Task: estimate the HSE06 result for As on O's site in beta-Ga2O3 (C2/m) (on the O site with 4 Ga neighbours at a mean 2.01 Å, net spin 1 μB at charge +4 and 0 μB at charge +3) (remark: it has rearranged away from the named sites; one charge is never the lowest (negative U); an unsure charge correction; one vibration describes it poorly; such values missed their lab check).
Answer: Huang–Rhys factor S for relaxation in charge state +4 from the geometry of charge state +3 53, effective phonon energy ħΩ in charge state +4, along the +4/+3 configuration coordinate 27 meV, Huang–Rhys factor S for relaxation in charge state +3 from the geometry of charge state +4 57, effective phonon energy ħΩ in charge state +3, along the +4/+3 configuration coordinate 23 meV and photoluminescence linewidth at 0 K for recombination of a conduction-band electron with the defect in charge state +4 0.42 eV

Q: What does HSE06-D3(BJ)//r2SCAN+rVV10 give for the reaction Al(HCOO)3* → Al vacancy + Al(HCOO)3(g) at a top Al atom (originally bonded to 2 O and 2 F) on a-Al2O3 with 7.2 F/nm² (1.11 nm^2 surface supercell) (remark: not checked against measurements; one patch of a glass that a learned potential made; the surface is metastable, as it has a lower form)?
A: The energy required for desorption of the etch product is 3.45 eV.

Task: estimate the HSE06 on r2SCAN geometries result for an In atom (bonded to 6 O at 2.05 to 2.48 Å) in amorphous In-Ga-Zn oxide (In:Ga:Zn = 4:2:3) (defect-free, quenched sample 6) (remark: such values missed their lab check, which had only other elements; a learned potential made the glass).
Answer: C_Q(¹¹⁵In) -272 MHz

Q: What does harmonic transition-state theory on RPBE//rev-vdW-DF2 give for the reaction cyclo[CH(CH(CH3)2)CH2CH2CH(CH3)CH2CH2]* → cyclo[C(CH(CH3)2)CH2CH2CH(CH3)CH2CH2]* + H* on Ru(0001)?
A: The base-10 logarithm of the per-site reverse rate constant in s⁻¹ at 300 °C and unit coverages is 8.6 and the common logarithm of the reaction probability per molecule striking the surface from the gas at 300 °C is -20.8.

Task: estimate the r2SCAN-D4//ωB97X-D3(BJ) result for gaseous H2SO4 (name: sulfuric acid).
Answer: IP_ad 11.00 eV

Task: estimate the r2SCAN+rVV10 result for polar orthorhombic (Pca21) ZrO2 with Gd on 6.25% of the cation sites and compensating vacancies on 1.56% of the O sites (stress-free, one quasi-random Zr30Gd2O63 cell).
Answer: Bader charge of Gd (average) 2.21 e, Bader charge of Zr (average) 2.69 e and Bader charge of O (average) -1.35 e

Task: estimate the r2SCAN+rVV10 result for one Xe atom in amorphous SiN:H containing 20 at.% hydrogen (modeled as Si44N62H26) (transition structure at the bottleneck site of one cell, centred 1.68 Å from the nearest atom of the original gas-free glass, encircled by 9 Si and 9 N ring atoms, nearest contact xenon to hydrogen at 2.42 Å) (remark: the glass is a bond-switching model).
Answer: maximum guest harmonic frequency in the frozen-host approximation 160 cm^-1 and 2nd highest harmonic vibrational wavenumber of the guest in the rigid glass 130 cm^-1

Task: estimate the PBEsol result for the Σ99 (557)[1-10] symmetric tilt grain boundary in fcc Al (remark: the same calculation in r2SCAN missed its lab check).
Answer: excess energy of the grain boundary per unit area 0.446 J m⁻²

Q: What does rev-vdW-DF2 give for H_Se defect in a free-standing InSe monolayer (remark: not checked against measurements)?
A: The ΔHf(q = 0) vs H2 gas and solid Se is 2.60 eV.

Task: estimate the transition-state theory on ωB97M-V//r2SCAN+rVV10 result for the reaction O-H* + Hf(NMe2)4 → O-Hf(NMe2)3* + HNMe2 (Hf(NMe2)4 = tetrakis(dimethylamido)hafnium) at a full inhibitor layer of benzotriazole (bound by benzotriazole + OH* → C6H4N3* + H2O; 2.1 per nm²) on a-SiO2 with an OH site density of 4.1 sites/nm² (cell footprint 1.45 nm², gas pressure set to 10 Pa) (remark: not checked against measurements; one patch of a glass that a learned potential made; the slab has a lower form; with estimated vibrations).
Answer: log10(net TOF / s⁻¹) at 150 °C, without competing reactions 1.8, log10(net TOF / s⁻¹) at 250 °C, without competing reactions 0.5 and log10(net TOF / s⁻¹) at 350 °C, without competing reactions -0.3

Task: estimate the r2SCAN result for an O atom (neighbours Zn at 1.99 Å (which has 5 O), Zn at 2.00 Å (4 O), Zn at 2.01 Å (4 O), In at 2.15 Å (5 O); 2.54 Å from the defect) at interstitial H (charge -1; as H on metal; nearest metals Zn at 1.6 Å, Zn at 1.8 Å, Zn at 2.3 Å, Zn at 3.1 Å and In at 3.3 Å) in amorphous ternary oxide containing indium and zinc in a mole ratio of 1 to 2 (remark: not checked against measurements; a learned potential made the glass; usually not the lowest form at this charge; includes a lasting rearrangement of the glass; without the cell's charged background, about 0.2 eV higher per unit of positive charge; with the core hole its sign may differ).
Answer: O 1s binding energy shift in the initial-state approximation, relative to the O mean in the pristine film -0.40 eV and O 1s binding energy shift without final-state effects, relative to the same atom in the absence of the defect -0.47 eV

Q: What does scalar-relativistic PBE0 give for an isolated neutral Ne–K atom pair (lowest state found, referenced to the free atoms) (remark: not checked against measurements)?
A: The interaction energy at a separation of 2.6 Å is 0.131 eV, the interaction energy at a separation of 2.8 Å is 0.078 eV and the interaction energy at a separation of 3 Å is 0.050 eV.

Task: estimate the scalar-relativistic MP2 result for an isolated neutral Rb–Lu atom pair (lowest state found, referenced to the free atoms) (remark: not checked against measurements).
Answer: interaction energy at a separation of 1 Å 216.6 eV, interaction energy at a separation of 1.1 Å 142.3 eV, interaction energy at a separation of 1.2 Å 94.42 eV, interaction energy at a separation of 1.3 Å 63.91 eV, interaction energy at a separation of 1.4 Å 44.14 eV and interaction energy at a separation of 1.5 Å 31.03 eV

Q: What does r2SCAN+rVV10 give for an adatom of In on free-standing monolayer h-BN (remark: the conduction band edge is a weakly bound state; such values missed their lab check)?
A: The (+1/0) CTL below the CBM is 3.30 eV.

Task: estimate the HSE06 on r2SCAN geometries result for an O atom (bonded to 4 In; 2.75 Å from the defect) at an O vacancy holding one H (charge -1; as H on metal; the missing O was bonded to 2 In and 2 Zn; nearest metals Zn at 1.5 Å, In at 2.1 Å, In at 2.2 Å, Zn at 2.4 Å and In at 3.4 Å) in amorphous multicomponent oxide with In, Ga and Zn cations in a mole ratio of 2:1:1 (remark: such values missed their lab check; a learned potential made the glass; it may ionize in a larger cell; metals trap two of the electrons, and in HSE06 such forms are almost never as stable as charge +1).
Answer: C_Q(¹⁷O) 2.01 MHz

Q: What does a mean-field microkinetic model on r2SCAN+rVV10//rev-vdW-DF2 (worse than guessing on published processes) give for thermal-mode ALD of RuAl, step 1 Ru3(CO)12, step 2 AlCl3, step 3 H2, on the Al-terminated RuAl(100) growth surface (doses: 10 Pa for 2 s then 100 Pa for 10 s then 100 Pa for 10 s, with 5 s purges) (remark: this model missed its lab check; growth from the precursor alone may be false; the model has no sink for the precursor's carbon, so any that stays limits growth; no growth of RuAl, with solid C favoured; that may be false, as this functional puts deposition too far uphill)?
A: The net Al deposition per ALD cycle at 100 °C is 0.00 atoms/nm², the net Ru deposition per ALD cycle at 100 °C is 0.00 atoms/nm², the net Al deposition per ALD cycle at 200 °C is 0.00 atoms/nm², the net Ru deposition per ALD cycle at 200 °C is 0.00 atoms/nm², the net Al deposition per ALD cycle at 300 °C is 0.00 atoms/nm² and the net Ru deposition per ALD cycle at 300 °C is 0.00 atoms/nm².

Q: What does LAK + Landauer transport give for P segregated to the Σ11 (113)[1-10] symmetric tilt GB in face-centred cubic Ir (substitutional at Ir site, 1.17 solute atoms/nm²) (remark: the same calculation in r2SCAN missed its lab check on pure metals' clean boundaries; may not be converged)?
A: The RA_doped − RA_clean is 0.078 fΩ m², the resistance–area product (RA) is 0.376 fΩ m², the mean electron reflection probability is 43.0 % and the conductance per area from the Landauer formula is 1.142 ×10¹⁵ S/m².

Q: What does ωB97M-V//r2SCAN+rVV10 give for (benzene)(1,3-cyclohexadiene)ruthenium adsorbed on Si0.5Ge0.5(100)-(2×1), with one H on each dimer atom (coverage 0.82 per nm², reacted: RuC12H15 (with H from the surface, on Si), 3 Ru-C bonds opened) (remark: not checked against measurements; one random arrangement of the alloy; other products may be lower)?
A: The energy of reactive adsorption from the gas phase, negative for exothermic adsorption is -0.54 eV.

Q: What does HSE06 on r2SCAN geometries give for an O atom (bonded to 4 Zn; 3.97 Å from the defect) at an O vacancy (charge 0; the missing O was bonded to 4 Zn; nearest metals Zn at 1.7 Å, Zn at 1.9 Å, Zn at 2.1 Å, Zn at 2.8 Å and Zn at 2.9 Å) in amorphous ternary oxide containing indium and zinc in a mole ratio of 1 to 5 (remark: such values missed their lab check; a learned potential made the glass; it may ionize in a larger cell)?
A: The C_Q(¹⁷O) is 2.02 MHz.

Task: estimate the scalar-relativistic Hartree-Fock result for an isolated neutral Al–Cr atom pair (unrestricted formalism, lowest electronic state obtained) (remark: unlike r2SCAN's).
Answer: net number of unpaired spins at a separation of 0.35 Å 3, net number of unpaired spins at a separation of 0.4 Å 3, net number of unpaired spins at a separation of 0.9 Å 5, net number of unpaired spins at a separation of 1.4 Å 5, net number of unpaired spins at a separation of 1.5 Å 5 and net number of unpaired spins at a separation of 1.6 Å 5

Q: What does r2SCAN give for In-doped wurtzite AlN with In on 33.3% of cation sites ((0001) film, +1% biaxial strain, one Al32In16N48 SQS, single-domain) (remark: the same calculation in r2SCAN+rVV10 missed its lab check)?
A: The piezoelectric charge constant d33,f of a clamped film, perpendicular to the film plane is 4.62 pm/V.

Task: estimate the HSE06 on r2SCAN geometries result for an O atom (bonded to 3 Zn; 2.55 Å from the defect) at an O vacancy (charge 0; the missing O was bonded to 1 Ga and 3 Zn; nearest metals Zn at 1.5 Å, Ga at 1.7 Å, Zn at 2.0 Å, Zn at 3.1 Å and Zn at 3.2 Å) in amorphous ternary oxide containing gallium and zinc in a mole ratio of 1 to 2 (remark: such values missed their lab check; a learned potential made the glass).
Answer: C_Q(¹⁷O) 5.35 MHz

Task: estimate the HISS result for an O vacancy with added S near the interface of amorphous HfO2 on amorphous In3GaZn2O8 (0.1 Å into the amorphous HfO2 from interface 1) (remark: one site in one model; a metastable level in HSE06; the glass itself may hold the carrier; includes a wider rearrangement of the stack; the same calculation in HSE06 missed its lab check).
Answer: E(+4/+3) − EV, with EV of amorphous In3GaZn2O8 2.28 eV and E(+2/+1) − EV, with EV of amorphous In3GaZn2O8 2.86 eV

Task: estimate the PBE0-D3(BJ)//ωB97X-D3(BJ) result for the gas-phase bond fission of ZnHI yielding ZnH + I (remark: not checked against measurements).
Answer: 0 K bond dissociation energy 3.40 eV

Q: What does PBEsol on HSE06 geometries give for a Si dangling bond (backed by three N) (charge -1; 2.5 Å into the amorphous Si3N4 from the interface; nearest its centre are Si at 0.0 Å, N at 1.8 Å and N at 1.9 Å) in a stack of SiO2/Si3N4 stack (structure 2) (remark: atoms' shifts narrowly missed their lab check; one small model of the interface)?
A: The defect-induced N 1s core-level binding-energy shift without final-state effects, for an individual atom 3.7 Å from the defect centre is -0.76 eV, the initial-state N 1s core-level shift (CLS) in binding energy due to the defect for a single atom at 3.8 Å from its centre (lower in value of 2 inequivalent sites there) is -0.67 eV and the defect-induced initial-state N 1s binding-energy shift for one atom 3.8 Å from the defect center (higher-valued of 2 site types at that distance) is -0.57 eV.

Task: estimate the HSE06 on r2SCAN geometries result for a Zn atom (neighbours O at 1.93, 1.98, 1.99 and 2.04 Å; nearest metal Zn at 3.17 Å; 2.86 Å from the defect) at interstitial H (charge 0; as H on metal; nearest metals Zn at 1.7 Å, Zn at 2.4 Å, Ga at 2.6 Å, Zn at 2.9 Å and Ga at 3.0 Å) in amorphous ternary oxide containing gallium and zinc in a mole ratio of 1 to 1 (remark: a learned potential made the glass; the isotropic part lacks core polarization; this form is never the stable one in HSE06).
Answer: isotropic ⁶⁷Zn hyperfine coupling constant -3.9 MHz, principal ⁶⁷Zn HFCC (smallest in magnitude) -3.8 MHz, principal ⁶⁷Zn hyperfine coupling constant of intermediate magnitude -4.0 MHz and ⁶⁷Zn hyperfine principal value (largest in magnitude) -4.0 MHz

Q: What does rev-vdW-DF2//r2SCAN+rVV10 give for MoOCl4 adsorbed on a-TiO2 with an OH site density of 4.1 sites/nm² (simulation cell cross-section 1.46 nm²) (remark: not checked against measurements; one patch of a glass that a learned potential made)?
A: The molecular adsorption energy, E(surface + molecule) − E(surface) − E(molecule) is -0.98 eV.

Q: What does LAK on r2SCAN geometries give for an O atom (of a hydroxyl; neighbours Ga at 2.01 Å (which has 5 O), Ga at 2.10 Å (5 O), Ga at 2.17 Å (5 O); H at 0.969 Å; 0.97 Å from the defect) at an O vacancy holding two H (charge +2; as one H on metal and a hydroxyl; the missing O was bonded to 1 In and 2 Ga; nearest metals Ga at 2.0 Å, In at 2.0 Å, Ga at 2.5 Å, Zn at 3.5 Å and Ga at 3.5 Å) in amorphous multicomponent oxide with In, Ga and Zn cations in a mole ratio of 2:3:1 (remark: such values missed their lab check; a learned potential made the glass)?
A: The C_Q(¹⁷O) is -6.37 MHz and the ηQ is 0.39.

Q: What does a collision-limit estimate on ωB97M(2)//PBE0-D3(BJ) give for the gas-phase reaction PdCl2(PMe3)2 → PdCl2(PMe3) + PMe3 (remark: not checked against measurements)?
A: The log10(k∞,max/s⁻¹) at 200 °C is -0.7, the log10(k∞,max/s⁻¹) at 300 °C is 2.7 and the log10(k∞,max/s⁻¹) at 400 °C is 5.2.

Q: What does ωB97M-V//ωB97X-D3(BJ) give for gaseous WHF (name: fluorohydridotungsten) (remark: not checked against measurements; a ground state's spin is unsure)?
A: The AEA is 1.25 eV and the anion vertical electron detachment energy (VEDE) is 1.39 eV.

Task: estimate the HSE06 result for a vacancy of Al in wurtzite AlN (P63mc) (charge -1, spin 1, about Cs symmetry, nucleus: Al with 4 N at 1.87 to 1.90 Å, 1.87 Å from the atom with the most spin).
Answer: aluminum-27 nuclear quadrupole coupling eQV_zz/h 3.85 MHz, quadrupolar asymmetry parameter ηQ 0.15, N↑ − N↓ in the atom's Voronoi cell 0.001 electrons, atomic s spin population ρs (PAW sphere) -0.003 electrons, p contribution to the site's PAW-sphere spin magnetisation -0.005 electrons and integrated d spin density inside the atomic PAW sphere 0.004 electrons

Task: estimate the r2SCAN result for B on N's site in Ta3N5 (Cmcm) (on the 4c site with 4 Ta neighbours at a mean 2.14 Å).
Answer: unpaired electron count at charge +5 1, unpaired electron count at charge +2 0.0, unpaired electron count at charge -2 0.0 and B local moment for q = +5 (PAW sphere) 0.00 μB